Simulation summary

Q: What does r2SCAN meta-GGA give for the TaOsIr(101) surface [Pnma, no. 62]?
A: The surface energy is 2.90 J/m2.

Q: What does r2SCAN meta-GGA give for the HfTiO4(010) surface [P2/c, no. 13]?
A: The surface energy is 1.97 J/m2.

Task: estimate the r2SCAN meta-GGA result for the calcium ferrite-type SrIn2O4(100) surface.
Answer: surface energy 1.21 J/m2

Task: estimate the r2SCAN+rVV10 result for the CdAlSbTe(01-15) surface [R3m, no. 160] (remark: may be polar).
Answer: surface energy 0.68 J/m2

Task: estimate the r2SCAN+rVV10 result for the PdAlTe2(102) surface [I-42d, no. 122].
Answer: surface energy 0.22 J/m2

Task: estimate the r2SCAN meta-GGA result for the NiAs2O6(10-11) surface [P-31m, no. 162].
Answer: surface energy 1.07 J/m2

Task: estimate the DFT (PBEsol) result for the Sc2InN(0001) surface [P6_3/mmc, no. 194].
Answer: surface energy 1.56 J/m2

Task: estimate the r2SCAN meta-GGA result for the Pt3B(101) surface [P222_1, no. 17].
Answer: surface energy 1.74 J/m2

Q: What does r2SCAN+rVV10 give for the Y3MgNi2Bi4(01-12) surface [R3m, no. 160] (spin polarisation off)?
A: The surface energy is 1.14 J/m2.

Q: What does r2SCAN+rVV10 give for the (10-2) surface of TlY2Cl7 [P21/c]?
A: The surface energy is 0.27 J/m2.

Q: What does r2SCAN meta-GGA give for the (001) surface of AcRu2Ge2 [I4/mmm]?
A: The surface energy is 1.13 J/m2.

Q: What does r2SCAN meta-GGA give for the Ca7Mg16GeF48(20-1) surface [C2, no. 5]?
A: The surface energy is 0.56 J/m2.

Q: What does r2SCAN+rVV10 give for the (100) surface of CuBe2GaTe4 [Pmn21]?
A: The surface energy is 0.48 J/m2.

Q: What does RPBE give for the (001) surface of Cs6RhPd23Te12 [Immm] (remark: perhaps lowered by a distortion)?
A: The surface energy is 0.29 J/m2.

Task: estimate the r2SCAN+rVV10 result for the In5Bi3O(301) surface [I4/mcm, no. 140].
Answer: surface energy 0.49 J/m2

Task: estimate the r2SCAN+rVV10 result for the Li3B13N14(10-1) surface [Pm, no. 6].
Answer: surface energy 0.38 J/m2